| formula | functional | C-N distance in the transition state (breaking bond) [Å] | magnitude of the transition state's imaginary frequency (rigid slab) [cm-1] | net Bader charge on the adsorbate in the transition state [e] | zero-point correction to the forward barrier [eV] |
|---|---|---|---|---|---|
| CH3CHCH2N(CH3)CH3* → CH3CHCH2* + N(CH3)2* on Al-terminated Ni2Al3(10-11) | rev-vdW-DF2 | 2.38 | 183 | -0.97 | -0.16 |
| elementary step CH3N* → CH3* + N* on the Al/Cu-terminated θ-CuAl2(101) surface | rev-vdW-DF2 | 2.05 | 679 | -2.18 | -0.13 |